Computed values

| formula | case | theory | remark | eigenvalue of A(³¹P) closest to zero [MHz] | median-magnitude eigenvalue of A(³¹P) [MHz] | largest-magnitude principal value of the ³¹P hyperfine tensor [MHz] |
|---|---|---|---|---|---|---|
| GaP | Si_Ga-V_Ga associate, charge -1, spin 1/2, about C1 symmetry, nucleus: P with 4 Ga at 2.36 to 2.38 Å, 3.84 Å from the atom with the most spin, the lower in isotropic coupling's size of 2 such | DFT-HSE06 | the isotropic part lacks core polarization | 21.7 | 22.5 | 71.9 |